{"compound": "bare Ge(100) p(2×2) surface with tilted dimers", "system": "surface Ge atom (bonded to 4 Ge, and to Zr of the adsorbate; 1.7 Å below the adsorbate-free surface's top heavy atom) beside the adsorbed product of the step ZrCl4 → ZrCl3* + Cl*, areal coverage of 0.78 per square nanometer", "method": "r2SCAN+rVV10", "remark": "the product may have lower forms", "shortest Ge-Ge bond distance [Å]": 2.43, "max. Ge-Ge bond distance [Å]": 2.54, "Ge–Zr(ads) bond length [Å]": 3.23}